Task: estimate the HSE06 hybrid DFT result for cubic C1 Ca2 in Fm-3m.
Answer: magnetic moment 0.00 μB per atom

Task: estimate the r2SCAN meta-GGA result for Gd2Zr2O7 in Fd-3m.
Answer: formation energy -3.75 eV per atom

Task: estimate the r2SCAN meta-GGA result for YOF in P2/c (temperature: 300).
Answer: mean lattice thermal conductivity with one isotope of each element at 300 K by the Boltzmann equation in r2SCAN 2.42 W/(m K), share of the heat-carrying phonons' scattering that is by four-phonon collisions at 300 K by the Boltzmann equation in r2SCAN 8.3 % and free path beyond which half of the heat is carried at 300 K by the Boltzmann equation in r2SCAN 21.8 nm

Task: estimate the r2SCAN meta-GGA result for hexagonal Ga1 N1 in P63cm.
Answer: formation energy -0.37 eV per atom
In experiments on Ga1 N1 (P63mc), the formation enthalpy is -160 kJ/mol.

Task: estimate the r2SCAN+rVV10 result for tetragonal Ag1 Ca3 Hg1 N3 in I4mm.
Answer: volume 16.9 Å³ per atom

Q: What does r2SCAN+rVV10 give for YWB4 in Cmmm?
A: The formation energy is -0.64 eV per atom.

Q: What does DD-RSH-CAM give for LiAlO2 in Pna21?
A: The calculated band gap is 9.43 eV.

Task: estimate the r2SCAN with independent particles and G0W0's gap, at 589 nm result for ZrNbO3N in P21/c (gap: G0W0, wavelength: 589, thickness: 500).
Answer: refractive index at 589 nm, if that lies below the direct gap 2.66 and birefringence at 589 nm, if that lies below the direct gap 0.199